Calculated properties

BaNiSn3 (I4mm); LDA; electronic density of states near the Fermi level (within about 0.2 eV) 0.376 states/eV per atom
TiMo2TaSi4 (No. 25); HSE06; electronic density of states near the Fermi level (within about 0.2 eV) 0.261 states/eV per atom
scandium dioxide (No. 225); r²SCAN; electronic density of states near the Fermi level (within about 0.2 eV) 1.060 states/eV per atom; mean carrier speed at the Fermi energy 2.706 10⁵ m/s; relative energy vs. the C2/m polymorph 400.0 meV per atom
YTaGa (No. 129); HSE06; electronic density of states near the Fermi level (within about 0.2 eV) 0.363 states/eV per atom
Mg6MnAs2 (P-62m), -0.75% uniaxial strain along [0001]; HSE06; electronic density of states near the Fermi level (within about 0.2 eV) 0.214 states/eV per atom; spin polarization near E_F -78.41 %; maximum local spin moment 4.232 Bohr magnetons
Mg2Sc6O (Fm-3m), at 6 GPa; HSE06; electronic density of states near the Fermi level (within about 0.2 eV) 0.668 states/eV per atom
PdNi2 (No. 164), ε_biax = -0.75% in the (0001) plane; PBEsol; electronic density of states near the Fermi level (within about 0.2 eV) 1.676 states/eV per atom; mean carrier speed at the Fermi energy 2.573 10⁵ m/s; spin polarization near E_F -77.11 %; maximum local spin moment 0.732 Bohr magnetons; atomic orbital magnetic moment (most magnetic element) 0.062 Bohr magnetons; ΔE vs. the undeformed cell 1.855 meV per atom
Nb3Al2Mo4 (No. 164); r2SCAN+rVV10; electronic density of states near the Fermi level (within about 0.2 eV) 0.588 states/eV per atom